Computed values

* hexagonal lanthanum oxide (No. 164), Zn atom occupying a La lattice site, charge +1, spin 1, about Cs symmetry, nucleus: O with 1 Zn at 2.00 Å and 3 La at 2.45 to 2.63 Å, 3.1 Å from the atom with the most spin: r²SCAN on HSE06 geometries (remark: a lower, rearranged state exists) quadrupolar coupling constant χ of oxygen-17 -2.63 MHz, Voronoi spin population of the atom 0.107 electrons
* tetragonal hafnium silicate (No. 141), defect pair of an Al atom occupying a Si lattice site and a N atom occupying an O lattice site, charge +3, spin 1/2, about C1 symmetry, nucleus: O with 1 N at 1.16 Å and 2 Hf at 2.41 to 2.64 Å, 1.16 Å from the atom with the most spin: r²SCAN on HSE06 geometries quadrupolar coupling constant χ of oxygen-17 7.52 MHz, Voronoi spin population of the atom 0.232 electrons